We ran hybrid DFT (HSE06) on Ar$_\text{i}$ in 3C-carborundum (lowest-energy state along the hop path) (remark: not checked against measurements) and found that its relaxation volume ΔV$_{rel}$ of the 0 charge state is 18.9 Å³. When Ni$_\text{i}$ in beta-gallium sesquioxide (lowest-energy state along the hop path) is calculated with DFT-PBEsol (remark: a rival form or path lies close; not checked against measurements), the ΔV$_{rel}$ (q = +2, E$_F$ = E$_V$) is 14.7 Å³ and the Ω$_{rel}$ for q = +2 with E$_F$ at the conduction-band minimum is 29.4 Å³. When Mn$_\text{Ni}$ in nickel is calculated with RPBE (remark: this method missed its lab check), the relaxation volume ΔV$_{rel}$ is 2.2 Å³, the slope of the defect formation energy versus biaxial strain in the (111) plane (tensile positive) is -34 meV/% and the ∂E$_{form}$/∂ε for [100] uniaxial loading with free lateral relaxation, tensile strain positive is -7 meV/%. We ran DFT (r2SCAN) on Mg$_\text{Si}$ in elemental silicon (charge-state-specific ground-state geometry) and found that its ΔV$_{rel}$ (q = -2, E$_F$ = E$_V$) is 10.6 Å³, its Ω$_{rel}$ for q = -2 with E$_F$ at the conduction-band minimum is 16.3 Å³, its change in formation energy per unit tensile biaxial strain in the (001) plane for charge state -2 with the Fermi level at the valence band maximum is -81 meV/% and its dE^f/dε under [110] uniaxial tension, charge state -2, E$_F$ = E$_V$ is -38 meV/%. When H substituting for Ru in an off-center position in elemental ruthenium (space group P6$_3$/mmc) is calculated with DFT (r2SCAN), the relaxation volume in a 216-site supercell is -3.0 Å³, the shortest defect–Ru distance is 1.93 angstrom, the off-center displacement of the H defect atom is 1.40 angstrom and the QTAIM charge of the H defect atom is -0.18 e. When the V$_\text{O}$-F$_\text{O}$ associate in sapphire (aluminum(III) oxide) (lowest-energy state along the hop path) is calculated with DFT (r2SCAN) (remark: a rival form or path lies close; a doubtful electronic state; not checked against measurements), the ΔV$_{rel}$ (q = +1, E$_F$ = E$_V$) is 0.0 Å³ and the Ω$_{rel}$ for q = +1 with E$_F$ at the conduction-band minimum is 7.9 Å³. When the V$_\text{N}$-Zn$_\text{Al}$ associate in aluminium nitride (charge-state-specific ground-state geometry) is calculated with hybrid DFT (HSE06) (remark: not checked against measurements), the ΔV$_{rel}$ (q = +1, E$_F$ = E$_V$) is 5.7 Å³, the Ω$_{rel}$ for q = +1 with E$_F$ at the conduction-band minimum is 12.7 Å³, the change in formation energy per unit tensile biaxial strain in the (001) plane for charge state +1 with the Fermi level at the valence band maximum is -9 meV/%, the strain derivative of the defect formation energy for uniaxial stress along [100] (tensile strain positive), charge state +1, E$_F$ at the VBM, minimum over defect orientations is -10 meV/% and the upper limit over orientations of the formation energy vs. tensile strain slope, uniaxial stress along [100], charge +1, Fermi energy at the valence band edge is 0 meV/%. When Ti$_\text{Ga}$ in gallium monoarsenide (charge-state-specific ground-state geometry) is calculated with DD-r²SCAN, the ΔV$_{rel}$ (q = +1, E$_F$ = E$_V$) is 5.8 Å³, the Ω$_{rel}$ for q = +1 with E$_F$ at the conduction-band minimum is 24.1 Å³, the change in formation energy per unit tensile biaxial strain in the (001) plane for charge state +1 with the Fermi level at the valence band maximum is -31 meV/% and the dE^f/dε under [110] uniaxial tension, charge state +1, E$_F$ = E$_V$ is -15 meV/%.